Calculated properties

## Au2AsPO8 (space group C2), ε_[010] = +1.2%, uniaxial
DFT-r2SCAN results
remark: doubtful: two programs disagree under PBEsol
calculated direct gap Eg,dir: 2.318 eV

## HfZrCo2As2 (space group P-4m2), on the lattice of HfZrIr2As2
revPBE0 results
calculated direct gap Eg,dir: 2.119 eV

## Rb3RhH6 (space group Fm-3m), ε_[110] = -0.8%, uniaxial
optB86b-vdW results
calculated direct gap Eg,dir: 2.971 eV

## BeHg3S4 (space group I-42m), -0.5% biaxial strain in the (001) plane
HISS results
calculated direct gap Eg,dir: 1.863 eV
E_strain: 0.272 meV/atom
mean in-plane stress σ∥ (positive = tensile): -0.397 GPa